{"formula": "ZrCuSn", "sg": "P-6m2", "xc": "DFT-HSE06", "electronic DOS in a window of about ±0.4 eV centered on the Fermi energy [states/eV per atom]": 0.312, "G_Hill [GPa]": 68.39, "Hill-averaged Young's modulus [GPa]": 171.4, "C11 [GPa]": 214.8, "C12 [GPa]": 81.39, "C13 [GPa]": 71.52}
{"formula": "trigonal ZnCaLiF₆", "sg": "P312", "case": "lattice parameters set to LiSrZnF₆ values", "xc": "DFT-PBEsol", "remark": "without LO-TO splitting", "highest Γ-point phonon frequency [cm-1]": 409}
{"formula": "tetragonal CdEu₄Ba", "sg": "P4/mmm", "xc": "DFT-HSE06", "remark": "doubtful: it relaxed to a cell whose proportions differ from the given one's by over 8%", "C13 [GPa]": 7.97, "C33 [GPa]": 22.90, "C44 [GPa]": 11.43, "largest atomic spin magnetic moment [μ_B]": 7.380, "isotropic Poisson ratio (VRH)": 0.242, "polycrystalline longitudinal elastic wave velocity vl [km s⁻¹]": 2.196}
{"formula": "monoclinic ordered MgAg₂SiSe₀.₅S₃.₅", "sg": "Pm", "xc": "DFT-r2SCAN", "G_Hill [GPa]": 16.93, "Hill-averaged Young's modulus [GPa]": 46.30, "largest normal-mode wavenumber at the simulation cell's Brillouin-zone center [cm-1]": 522.9, "energy of mixing ΔE_mix (reference states: MgAg₂SiSe₄ and MgAg₂SiS₄, both in space group Pmn21) [meV per atom]": 5.568, "isotropic Poisson ratio (VRH)": 0.368, "polycrystalline longitudinal elastic wave velocity vl [km s⁻¹]": 4.519}